Calculated properties

[scalar-relativistic r²SCAN] isolated neutral O–W diatomic system, interaction energy as a fraction of the bare internuclear repulsion, lowest state identified (remark: not checked against measurements): ratio of the interatomic potential to the unscreened nuclear Coulomb repulsion at 0.2 Å = 0.218, ratio of the interatomic potential to the unscreened nuclear Coulomb repulsion at 0.25 Å = 0.166, ratio of the interatomic potential to the unscreened nuclear Coulomb repulsion at 0.3 Å = 0.130, ratio of the interatomic potential to the unscreened nuclear Coulomb repulsion at 0.35 Å = 0.101, ratio of the interatomic potential to the unscreened nuclear Coulomb repulsion at 0.4 Å = 0.0791, ratio of the interatomic potential to the unscreened nuclear Coulomb repulsion at 0.45 Å = 0.0630
[scalar-relativistic r²SCAN] isolated neutral Kr–Cd diatomic system, interaction energy as a fraction of the bare internuclear repulsion, lowest state identified (remark: not checked against measurements): ratio of the interatomic potential to the unscreened nuclear Coulomb repulsion at 1.3 Å = 0.00308, ratio of the interatomic potential to the unscreened nuclear Coulomb repulsion at 1.4 Å = 0.00228, ratio of the interatomic potential to the unscreened nuclear Coulomb repulsion at 1.5 Å = 0.00169, ratio of the interatomic potential to the unscreened nuclear Coulomb repulsion at 1.6 Å = 0.00126, ratio of the interatomic potential to the unscreened nuclear Coulomb repulsion at 1.8 Å = 0.000710, ratio of the interatomic potential to the unscreened nuclear Coulomb repulsion at 2 Å = 0.000410
[scalar-relativistic r²SCAN] isolated neutral Sc–Bi diatomic system, interaction energy as a fraction of the bare internuclear repulsion, lowest state identified (remark: not checked against measurements): ratio of the interatomic potential to the unscreened nuclear Coulomb repulsion at 0.3 Å = 0.118, ratio of the interatomic potential to the unscreened nuclear Coulomb repulsion at 0.35 Å = 0.0921, ratio of the interatomic potential to the unscreened nuclear Coulomb repulsion at 0.4 Å = 0.0724, ratio of the interatomic potential to the unscreened nuclear Coulomb repulsion at 0.45 Å = 0.0578, ratio of the interatomic potential to the unscreened nuclear Coulomb repulsion at 0.5 Å = 0.0470, ratio of the interatomic potential to the unscreened nuclear Coulomb repulsion at 0.6 Å = 0.0318
[scalar-relativistic r²SCAN] isolated neutral Se–Ag diatomic system, interaction energy as a fraction of the bare internuclear repulsion, lowest state identified (remark: not checked against measurements): ratio of the interatomic potential to the unscreened nuclear Coulomb repulsion at 0.7 Å = 0.0232, ratio of the interatomic potential to the unscreened nuclear Coulomb repulsion at 0.8 Å = 0.0164, ratio of the interatomic potential to the unscreened nuclear Coulomb repulsion at 0.9 Å = 0.0114, ratio of the interatomic potential to the unscreened nuclear Coulomb repulsion at 1 Å = 0.00774, ratio of the interatomic potential to the unscreened nuclear Coulomb repulsion at 1.1 Å = 0.00525, ratio of the interatomic potential to the unscreened nuclear Coulomb repulsion at 1.2 Å = 0.00356
[scalar-relativistic r²SCAN] isolated neutral P–Fe diatomic system, interaction energy as a fraction of the bare internuclear repulsion, lowest state identified (remark: not checked against measurements): ratio of the interatomic potential to the unscreened nuclear Coulomb repulsion at 0.2 Å = 0.266, ratio of the interatomic potential to the unscreened nuclear Coulomb repulsion at 0.25 Å = 0.212, ratio of the interatomic potential to the unscreened nuclear Coulomb repulsion at 0.3 Å = 0.166, ratio of the interatomic potential to the unscreened nuclear Coulomb repulsion at 0.35 Å = 0.132, ratio of the interatomic potential to the unscreened nuclear Coulomb repulsion at 0.4 Å = 0.105, ratio of the interatomic potential to the unscreened nuclear Coulomb repulsion at 0.45 Å = 0.0852
[scalar-relativistic r²SCAN] an isolated pair of neutral Mn and In atoms, lowest electronic state found, the interaction energy over the bare nuclei's repulsion (remark: not checked against measurements): ratio of the interatomic potential to the unscreened nuclear Coulomb repulsion at 2.2 Å = 1.82e-05, ratio of the interatomic potential to the unscreened nuclear Coulomb repulsion at 2.4 Å = -8.38e-05, ratio of the interatomic potential to the unscreened nuclear Coulomb repulsion at 2.6 Å = -0.000141
[scalar-relativistic r²SCAN] neutral Co atom interacting with a second neutral Co atom in vacuum, interaction energy as a fraction of the bare internuclear repulsion, lowest state identified (remark: not checked against measurements; r2SCAN's free Co atom has a configuration that isn't the lowest in CCSD(T)): ratio of the interatomic potential to the unscreened nuclear Coulomb repulsion at 0.8 Å = 0.0141, ratio of the interatomic potential to the unscreened nuclear Coulomb repulsion at 0.9 Å = 0.00926, ratio of the interatomic potential to the unscreened nuclear Coulomb repulsion at 1 Å = 0.00604, ratio of the interatomic potential to the unscreened nuclear Coulomb repulsion at 1.1 Å = 0.00384, ratio of the interatomic potential to the unscreened nuclear Coulomb repulsion at 1.2 Å = 0.00240, ratio of the interatomic potential to the unscreened nuclear Coulomb repulsion at 1.3 Å = 0.00144
[scalar-relativistic r²SCAN] isolated neutral Sb–Au diatomic system, interaction energy as a fraction of the bare internuclear repulsion, lowest state identified (remark: not checked against measurements): ratio of the interatomic potential to the unscreened nuclear Coulomb repulsion at 1.5 Å = 0.000911, ratio of the interatomic potential to the unscreened nuclear Coulomb repulsion at 1.6 Å = 0.000594, ratio of the interatomic potential to the unscreened nuclear Coulomb repulsion at 1.8 Å = 0.000210, ratio of the interatomic potential to the unscreened nuclear Coulomb repulsion at 2 Å = 2.05e-05, ratio of the interatomic potential to the unscreened nuclear Coulomb repulsion at 2.2 Å = -6.81e-05, ratio of the interatomic potential to the unscreened nuclear Coulomb repulsion at 2.4 Å = -0.000104